glassy InGaZnO4, O atom (bonded to 1 In, 2 Ga and 1 Zn; 3.47 Å from the defect) at interstitial H (charge -1; as a hydroxyl; nearest metals Ga at 2.5 Å, Ga at 2.5 Å, Zn at 2.6 Å, Zn at 3.0 Å and In at 3.3 Å); HSE06 on r2SCAN geometries (remark: such values missed their lab check; a learned potential made the glass; it may ionize in a larger cell; metals trap two of the electrons, and in HSE06 such forms are almost never as stable as charge +1; includes a lasting rearrangement of the glass); quadrupole coupling C_Q of ¹⁷O: 3.00 MHz
3-atom platinum cluster adsorbed on the hydrogen-passivated 4H-SiC(0001) surface (one H per outermost Si), most stable structure found, including reactions with the surface; r2SCAN+rVV10 (remark: it reacts with the surface, and a lower structure may well be missing); shortest Pt-Pt distance within the cluster: 2.62 Å; shortest distance to a surface H atom: 1.56 Å; net Bader charge on the cluster: -1.85 e; net Hirshfeld spin moment on the cluster: 0.0 μB; adhesion energy against the free cluster frozen in this shape (positive if bound): 8.40 eV
Ru(0001) with one top-layer Ru atom replaced by W; rev-vdW-DF2; height of W above the clean surface's top atoms: 0.02 Å; displacement of W from the lattice site: 0.02 Å; distance from W to the nearest Ru: 2.59 Å; Bader charge of W: 0.67 e; largest displacement of a host atom: 0.03 Å
HfZrO4 (Pc), F on O's site next to interstitial H, polar orthorhombic phase, Hf and Zr in alternate (001) planes, charge -1, spin 1/2, on the O site with 1 Hf and 2 Zr at a mean 2.11 Å, about C1 symmetry, nucleus: Zr with 6 O at 2.12 to 2.48 Å, 1 F at 2.15 Å and 1 H at 2.16 Å, with the most spin; PBEsol on HSE06 geometries (remark: this charge is never the stable one); net spin on the atom (in its Voronoi cell): 0.312 electrons